First-principles data

## Pt2TaGa (P4/mmm)
r²SCAN results
lightness (L*): 76
a* coordinate in CIELAB color space: 3
yellowness (b*): 4
CIELAB chroma C*: 5

## MgTi4Ni5 (P4/mmm)
r²SCAN results
lightness (L*): 70
a* coordinate in CIELAB color space: -3
yellowness (b*): -10
CIELAB chroma C*: 11

## Pt4TiSc3 (I4/mmm)
r²SCAN results
lightness (L*): 78
a* coordinate in CIELAB color space: 6
yellowness (b*): 42
CIELAB chroma C*: 42

## GeNb4Se8 (P63/mmc)
r²SCAN results
lightness (L*): 68
a* coordinate in CIELAB color space: 0.00
yellowness (b*): -5
CIELAB chroma C*: 5